Computed values

formula & symmetry & system & method & volume [Å³ per atom] \\
\hline
Ti$_{4}$GaSn & P$\bar{6}$m2 & under biaxial strain of +1% in the (0001) plane & PET-MAD-S 1.6 (machine-learned potential) & 17.4 \\
Pd$_{5}$CuCd$_{4}$ & P4/mmm & - & PET-OMAD-S (machine-learned potential) & 15.8 \\
ZrTiO$_{4}$ (zirconium titanate) & Pmmm & [010] axis strained uniaxially by -1.2% & rigid-ion Morse (force field) & 11.7 \\
Sr$_{4}$Hf$_{3}$O$_{10}$ & I4/mmm & under biaxial strain of -0.5% in the (110) plane & MACE-MPA-0 (machine-learned potential) & 14.6 \\
Cu$_{4}$Ga & I$\bar{4}$2m & - & r²SCAN & 13.7 \\
In3Ga4Sb3As4 & R3m & - & GGA-PBEsol & 27.6 \\
RbKCsP & P6$_{3}$mc & - & r²SCAN & 40.7 \\
UBi2O6 & P-3m1 & +1.5% biaxial strain in the (0001) plane & r²SCAN & 14.1 \\